Simulation summary

crystal, symmetry, theory, result
LaCo4Sb12, Im-3, DFT (r2SCAN), magnetization 0.090 T; Fermi-level spin polarization 96 %
Ba9In3N2, P63/mmc, DFT (r2SCAN), magnetization 0.048 T; Fermi-level spin polarization -44 %
triclinic C20H16CoN6O10, "P-1, triclinic", r2SCAN+rVV10, magnetization 0.071 T
cubic Ag1 Mn2 Te4, "Fd-3m, cubic", r2SCAN+rVV10, magnetization 0.43 T; Fermi-level spin polarization 82 %
trigonal Nb2 S4 Se2 V1, "P3m1, trigonal", r2SCAN+rVV10, magnetization 0.17 T; Fermi-level spin polarization -67 %
tetragonal Ba2 N1 Sn1 Sr1, "P4/mmm, tetragonal", r2SCAN+rVV10, magnetization 0.060 T; Fermi-level spin polarization -61 %
tetragonal Ru2 Ta3, "P4/mmm, tetragonal", DFT (r2SCAN), magnetization 0.093 T; Fermi-level spin polarization 44 %
monoclinic La1 O6 Rh1 Sr2, "P21/c, monoclinic", DFT (r2SCAN), magnetization 0.16 T; Fermi-level spin polarization -100 %
tetragonal Ag1 Pd2 Pt9, "P4/mmm, tetragonal", DFT (r2SCAN), magnetization 0.080 T; Fermi-level spin polarization -18 %
orthorhombic C1 Na1 Np1 O5, "Pmn21, orthorhombic", r2SCAN+U, magnetization 0.20 T
CrMn2As4, C2/m, DFT (r2SCAN), magnetization 0.78 T; Fermi-level spin polarization 49 %
CsCuUS4, P21/m, r2SCAN+rVV10, magnetization 0.082 T; Fermi-level spin polarization 64 %
monoclinic Ni2 Pt1, "C2/m, monoclinic", DFT (r2SCAN), magnetization 0.62 T; Fermi-level spin polarization -74 %
La4SiSb2, I-42d, r2SCAN+rVV10, magnetization 0.060 T; Fermi-level spin polarization 3 %
monoclinic Au1 Cu1 O2, "C2/m, monoclinic", DFT (r2SCAN), magnetization 0.070 T; Fermi-level spin polarization 74 %
orthorhombic Ca1 Mn2 O6 Y1, "Pmn21, orthorhombic", r2SCAN+U, magnetization 0.76 T; Fermi-level spin polarization 100 %